Computed values

| Formula | Symmetry | Functional | Result |
|---|---|---|---|
| ZnTi<sub>2</sub>N(0001) surface | P-3m1, No. 164 | r²SCAN | WF 4.45 eV |
| WSn<sub>15</sub>Ti<sub>8</sub>O<sub>48</sub> | Cmm2, No. 35 | HSE | average volume per atom 11.4 Å³ per atom |